{"formula": "Zn3Al2O6", "sg": "R3m", "xc": "DFT (PBEsol)", "ΔEf [eV per atom]": -2.1}
{"formula": "YMn3Ni2", "sg": "P6/mmm", "xc": "DFT (PBEsol)", "remark": "not the ground state", "V/N [Å3/atom]": 13}
{"formula": "PbMg2S3", "sg": "P3m1", "xc": "hybrid DFT (HSE06)", "V/N [Å3/atom]": 26}
{"formula": "GeAs2Te4", "sg": "R-3m", "case": "+1% biaxial strain in the (0001) plane", "xc": "r²SCAN+rVV10", "V/N [Å3/atom]": 28}
{"formula": "La2Ir3PdSi4", "sg": "P-4m2", "xc": "SevenNet-0 (machine-learned potential)", "remark": "without LO-TO splitting", "highest optical phonon frequency at Γ [cm^-1]": 332}
{"formula": "Pt3AuPd2Cu6", "sg": "I4mm", "case": "+1.5% biaxial strain parallel to (100)", "xc": "PET-OMat-S (machine-learned potential)", "E_strained − E_unstrained [meV atom⁻¹]": 3.405, "mean in-plane stress (negative in compression) [GPa]": 2.490}
{"formula": "AlSbSe2Te", "sg": "P3m1", "xc": "rev-vdW-DF2", "bulk modulus K [GPa]": 37}
{"formula": "PdPtSi2", "sg": "P4mm", "xc": "MACE-MPA-0 (machine-learned potential)", "polycrystalline shear modulus in the Voigt-Reuss-Hill approximation [GPa]": 67.05, "E_Hill [GPa]": 178.5, "elastic constant C11 [GPa]": 215.9, "elastic constant C12 [GPa]": 146.2, "elastic constant C13 [GPa]": 129.3, "elastic constant C33 [GPa]": 381.8}
{"formula": "MgLa2Zn3Al4", "sg": "P-4m2", "xc": "hybrid DFT (HSE06)", "lowest ω_opt(Γ) (< 0 if imaginary) [cm^-1]": 76.18}
{"formula": "Sn3Ge5Se8", "sg": "Cm", "xc": "DFT (r2SCAN)", "remark": "doubtful: it includes the strain energy of another functional's geometry", "ΔEf [eV per atom]": -0.2}
{"formula": "PtPdSi", "sg": "P4/nmm", "xc": "vdW-DF3-opt1", "remark": "doubtful: it includes the strain energy of another functional's geometry", "total energy with respect to the Pnma structure [meV atom⁻¹]": 88.74}
{"formula": "LuAgMo2O8", "sg": "P-3m1", "case": "at 5 GPa", "xc": "DFT (PBEsol)", "V/N [Å3/atom]": 15}
{"formula": "B4As3P", "sg": "P-43m", "xc": "B1WC", "calculated direct gap Eg,dir [eV]": 2.018}
{"formula": "NbGa12", "sg": "Im-3", "xc": "DFT (PBEsol)", "mass density [g/cm³]": 6.942, "mean NN distance [angstrom]": 2.779, "length of lattice vector a [angstrom]": 7.633, "average Nb-site bond length (12 nearest neighbors) [angstrom]": 2.788}
{"formula": "Ti4CrMoNi2", "sg": "P4/mmm", "xc": "r²SCAN+rVV10", "ΔEf [eV per atom]": -0.2}
{"formula": "Al7As4Sb3", "sg": "R3", "case": "uniaxial ε_[0001] = +2.4%, ε⊥ = 0", "xc": "DFT-LDA", "orientationally averaged effective hole mass (harmonic average) [mₑ]": 0.194}